DFT results

Crystal	Symmetry	Functional	Result
Tl3Sr2PaS6	C2/m	r2SCAN+rVV10	3p orbital population per S atom (occupied states) 4.8; VBM-referenced center of mass of the occupied S 3p partial DOS -1.77 eV
SrSn2Br6·5H2O	C2/c	r2SCAN+rVV10	1s orbital population per H atom (occupied states) 0.4; VBM-referenced center of mass of the occupied H 1s partial DOS -7.74 eV; 4p orbital population per Br atom (occupied states) 5.5; VBM-referenced center of mass of the occupied Br 4p partial DOS -1.80 eV
ScNiRuZn	Pmmm, orthorhombic	DFT-r2SCAN	3d orbital population per Sc atom (occupied states) 2.0; occupied Sc 3d band centre relative to EF -2.33 eV; 3d orbital population per Ni atom (occupied states) 9.0; occupied Ni 3d band centre relative to EF -1.61 eV; 4d orbital population per Ru atom (occupied states) 7.8; occupied Ru 4d band centre relative to EF -1.90 eV
Cs4Rb2AuO	Cm, monoclinic	DFT-r2SCAN	5p orbital population per Cs atom (occupied states) 5.9; occupied Cs 5p band centre relative to EF -10.37 eV; 4p orbital population per Rb atom (occupied states) 6.0; occupied Rb 4p band centre relative to EF -13.59 eV; 5d orbital population per Au atom (occupied states) 9.9; occupied Au 5d band centre relative to EF -4.06 eV
Sn2Ge2O7	P-1	DFT-r2SCAN	4p orbital population per Ge atom (occupied states) 1.0; VBM-referenced center of mass of the occupied Ge 4p partial DOS -5.52 eV; 2p orbital population per O atom (occupied states) 5.0; VBM-referenced center of mass of the occupied O 2p partial DOS -3.94 eV
YScO3	P6_3/mmc, hexagonal	DFT-r2SCAN	4d orbital population per Y atom (occupied states) 1.2; VBM-referenced center of mass of the occupied Y 4d partial DOS -2.27 eV; 3d orbital population per Sc atom (occupied states) 1.2; VBM-referenced center of mass of the occupied Sc 3d partial DOS -2.55 eV; 2p orbital population per O atom (occupied states) 5.0; VBM-referenced center of mass of the occupied O 2p partial DOS -1.84 eV
Li6NpO6	R-3m, rhombohedral	r2SCAN+U	6d orbital population per Np atom (occupied states) 1.8; VBM-referenced center of mass of the occupied Np 6d partial DOS -3.02 eV; 5f orbital population per Np atom (occupied states) 3.5; VBM-referenced center of mass of the occupied Np 5f partial DOS -1.18 eV; 2p orbital population per O atom (occupied states) 5.0; VBM-referenced center of mass of the occupied O 2p partial DOS -1.79 eV
Zr2IrSi2	Immm, orthorhombic	DFT-r2SCAN	4d orbital population per Zr atom (occupied states) 3.2; occupied Zr 4d band centre relative to EF -2.32 eV; 5d orbital population per Ir atom (occupied states) 8.0; occupied Ir 5d band centre relative to EF -3.63 eV; 3p orbital population per Si atom (occupied states) 2.9; occupied Si 3p band centre relative to EF -4.02 eV